Simulation summary

ωB97X-D3(BJ) gives gaseous LaCl3(NH3)⁻ (doublet, anion of: amminetrichlorolanthanum) a Hirshfeld spin population on the ammine ligand of 0.08.
ωB97X-D3(BJ) predicts that gaseous HfCl3(NH3) (name: amminetrichlorohafnium) has a Hirshfeld spin population on the ammine ligand of 0.05.